Calculated properties

orthorhombic Ti-Ta-Al compound TiTaAl4 (space group Amm2, no. 38) was studied in MS-PBEl, where its average volume per atom equals 16 Å³ per atom.
rhombohedral Cu3Si2 (copper silicide) (space group R-3m, no. 166) was studied in r2SCAN meta-GGA, where its lowest ω_opt(Γ) (< 0 if imaginary) equals 89.40 cm-1.
Within optB86b-vdW, Sc3GeSe2 (space group Immm) (remark: doubtful: it includes the strain energy of another functional's geometry) is found to have a formation energy per atom of -1.5 eV per atom.
rhombohedral CaCuF6 (calcium copper fluoride) (space group R-3, no. 148) (+1.6% biaxial strain in the (0001) plane) was studied in r2SCAN meta-GGA, where its lowest ω_opt(Γ) (< 0 if imaginary) equals -375.4 cm-1.
Within PET-MAD-S 1.6 (machine-learned potential), tetragonal Mg-Cd-Cu compound MgCdCu (space group P4/nmm, no. 129) is found to have a Hill-averaged shear modulus G_H of 23.34 GPa, a VRH Young's modulus of 62.28 GPa, a second-order elastic constant C11 of 89.36 GPa, a second-order elastic constant C12 of 58.91 GPa, a second-order elastic constant C13 of 55.51 GPa and a second-order elastic constant C33 of 62.53 GPa.
Within DFT (PBEsol), cubic La-Ni-Pt-Bi compound La4Ni3PtBi4 (space group P-43m, no. 215) is found to have a Hill-averaged shear modulus G_H of 40.16 GPa, a VRH Young's modulus of 103.6 GPa, a highest Γ-point phonon frequency of the simulation cell of 160.3 cm-1, a mixing energy relative to LaNiBi and LaPtBi in the F-43m structure of 8.678 meV atom⁻¹, a ν_H of 0.290 and a longitudinal wave velocity of the polycrystalline aggregate of 3.731 km/s.
Within DFT-LDA, rutile germanium dioxide is found to have a calculated smallest valence-to-conduction band gap at the same k-point of 1.277 eV. Experimentally, it has a band gap of 4.68 eV (rutile).
Within r2SCAN meta-GGA, tetragonal tetrapalladium sulfide (space group P-421c, no. 114) (+2% uniaxial strain along [110]) is found to have an average volume per atom of 15 Å³ per atom.
Within PBEsol+DMFT, orthorhombic nickel monoaluminide (space group Pmmn, no. 59) is found to have a largest long-lived d-shell local moment in the paramagnetic state of 0.052 μ_B, a max. instantaneous d moment of 0.965 μ_B and a quasiparticle mass enhancement of 1.221.
Within HISS, tetragonal La5ScIn2N2 (lanthanum scandium indium nitride) (space group I4/mmm, no. 139) is found to have a lowest ω_opt(Γ) (< 0 if imaginary) of 43.04 cm-1.
Within DFT-LDA, rhombohedral Cs-Na-Bi compound CsNa2Bi (space group R-3m, no. 166) (remark: doubtful: it relaxed to a cell whose proportions differ from the given one's by over 8%) is found to have an average volume per atom of 35 Å³ per atom.
monoclinic Sc2InAl2GaN6 (space group Pm, no. 6) was studied in HSE06 hybrid DFT, where its formation energy per atom equals -1.0 eV per atom.
orthorhombic ordered Hf3Te0.5Se1.5 (space group Amm2, no. 38) (+1% biaxial strain in the (001) plane) was studied in rVV10, where its average volume per atom equals 23 Å³ per atom.
Within EV93, SrCaMgSe3 (space group C2/c) is found to have an orientationally averaged effective hole mass (harmonic average) of 0.480 m0.
Within DFT-LDA, rhombohedral vanadium aluminum carbide (space group R3m, no. 160) is found to have a DOS near E_F (about ±0.2 eV) of 0.541 states/eV per atom and an average band velocity magnitude at E_F of 3.187 10⁵ m/s.
rhombohedral Ge4C (space group R3m, no. 160) (+3% biaxial strain in the (0001) plane) was studied in r2SCAN+SOC, where its DOS near E_F (about ±0.2 eV) equals 0.089 states/eV per atom, its total energy per atom referenced to zero strain equals 19.49 meV atom⁻¹ and its average in-plane stress (σ_xx + σ_yy)/2 (tensile > 0) equals 5.347 GPa.
Within r2SCAN meta-GGA, tetragonal Rb2Po (space group I4/mmm, no. 139) is found to have a cell parameter a of 6.178 angstrom, a unit cell dimension c of 8.734 angstrom, a density of 3.785 g cm⁻³, a mean NN distance of 3.783 angstrom and a mean separation ⟨d⟩ between rubidium and its 4 closest neighbors of 3.783 angstrom.
Within SCAN+rVV10, hexagonal Mo6RuAlC4 (molybdenum ruthenium aluminum carbide) (space group P-6m2, no. 187) is found to have a calculated electronic band gap of 0.0 eV.
orthorhombic SrCu2O3 (strontium copper oxide) (space group Cmmm, no. 65) (at 10 GPa) was studied in r2SCAN meta-GGA, where its calculated electronic band gap equals 0.0 eV.
rhombohedral ordered W0.5Mo0.5O3 (space group R3m, no. 160) (at 8 GPa) was studied in HSE06 hybrid DFT (remark: without LO-TO splitting), where its highest Γ-point phonon frequency equals 1141 cm-1.
Within vdW-DF-cx, cubic Cs2RbIrCl6 (cesium rubidium iridium chloride) (space group Fm-3m, no. 225) is found to have a formation energy per atom of -1.8 eV per atom.
Within MACE-MPA-0 (machine-learned potential), orthorhombic HfNb2C2 (hafnium niobium carbide) (space group Immm, no. 71) is found to have a bulk modulus of 202 GPa.
triclinic ZrAuCl6 (zirconium gold chloride) (space group P-1, no. 2) was studied in vdW-DF3-opt2, where its DOS near E_F (about ±0.2 eV) equals 0.574 states/eV per atom.
Within DD-r2SCANH, chalcostibite copper antimony disulfide (space group Pnma, no. 62) (-2.4% biaxial strain in the (001) plane, other dimensions held) is found to have a calculated smallest valence-to-conduction band gap at the same k-point of 1.758 eV. Experiment gives unstrained CuSbS2 (Pnma) a smallest direct gap of 1.6 eV (300 K, optical absorption).